Si: the Si(001) surface with 3 N and 2 H added, structure 411789 by PBEsol -> E − E_start -0.65 eV